Computed values

G0W0@ωB97X-D3(BJ)//ωB97X-D3(BJ) run on gaseous GeMe3(OCH2CF3), name: trimethyl(2,2,2-trifluoroethoxy)germane (remark: not checked against measurements) finished: binding energy of occupied level 16 (counted from the highest, with levels of like energy grouped) = 20.1 eV, binding energy of occupied level 17 (counted from the highest, with levels of like energy grouped) = 22.1 eV, binding energy of occupied level 18 (counted from the highest, with levels of like energy grouped) = 22.4 eV, binding energy of occupied level 19 (counted from the highest, with levels of like energy grouped) = 23.3 eV, binding energy of occupied level 20 (counted from the highest, with levels of like energy grouped) = 24.6 eV, binding energy of occupied level 21 (counted from the highest, with levels of like energy grouped) = 31.0 eV
G0W0@ωB97X-D3(BJ)//ωB97X-D3(BJ) run on gaseous 1,4-C6H4(NH2)2, name: 1,4-diaminobenzene (remark: not checked against measurements) finished: binding energy of occupied level 16 (counted from the highest, with levels of like energy grouped) = 22.5 eV, binding energy of occupied level 17 (counted from the highest, with levels of like energy grouped) = 23.3 eV, binding energy of occupied level 18 (counted from the highest, with levels of like energy grouped) = 25.5 eV, binding energy of occupied level 19 (counted from the highest, with levels of like energy grouped) = 28.2 eV